1. CdMn4O5 (space group No. 82): r2SCAN+U calculated electronic band gap 0.44 eV
2. zirconium(III) nitride (space group No. 194), (20-21) surface: PBEsol specific surface energy 1.77 J m-2
3. Sb2N2S3F12 (space group No. 5): r2SCAN formation enthalpy -1.70 eV/atom
4. Sc29Ta8Ag43 (space group No. 121): r2SCAN net magnetic moment μ 0.00 Bohr magnetons per atom
5. YRh2Hg (space group No. 123): r2SCAN+rVV10 formation enthalpy -0.59 eV/atom
6. Pt2GaSe5F (space group No. 36): r2SCAN+rVV10 net magnetic moment μ 0.00 Bohr magnetons per atom
7. FeTcO3 (space group No. 2): r2SCAN+U ρ 6.14 g/cm3, energy relative to the most stable decomposition products 27 meV per atom
8. Cu2ZrO3 (space group No. 8): r2SCAN average volume per atom 13.9 Å³/atom